Simulation summary

G0W0 for the filled bands (from r2SCAN, with r2SCAN's spin-orbit coupling) predicts that Hg3Ga2S6 (space group R3) has a computed band gap by G0W0 of 1.87 eV, a width of the top group of valence bands by G0W0 of 8.25 eV and a computed excess of G0W0's gap over the width of the top valence bands of -6.38 eV.